Simulation summary

Task: estimate the MACE-MPA-0 (machine-learned potential) result for TiIr₄Al (F4̄3m).
Answer: polycrystalline P-wave velocity 4.627 km s⁻¹, polycrystalline shear wave velocity 2.012 km s⁻¹ and elastic-constant Debye temperature TD 268.4 K